Calculated properties

a trigonal ordered In0.75Ga0.25P0.25As0.75(11-20) slab (P3m1) (8.4-Å-thick slab) was studied in PBEsol+D3(BJ), where its E_vac − E_CBM equals 3.8 eV.

Within PBEsol+DMFT, a tetragonal Cr-Ir-Rh compound CrIr2Rh(100) slab (I-4m2) (3.8-Å-thick slab) is found to have a largest long-lived d-shell local moment in the paramagnetic state of 4.207 μB and a largest instantaneous d-shell magnetic moment of 4.319 μB.